DFT results

1. monoclinic magnesium pyrovanadate (space group C2/m, no. 12), substitutional phosphorus impurity at the oxygen site (P(O)) (4-fold site), 1 in 21: MS1 computed width of the largest electronic gap close to EF 0.982 eV, computed energy gap between occupied and unoccupied states 0.982 eV
2. triclinic Al₂PAs (space group P1, no. 1), neutral phosphorus-site vacancy (VP) (site 3 of 4), 32-atom cell, from the pure elements: MACE-MPA-0 (machine-learned potential) formation energy 3.59 eV